1. AuPSe4 (space group P-1): rev-vdW-DF2 atomic volume 28.3 Å³ per atom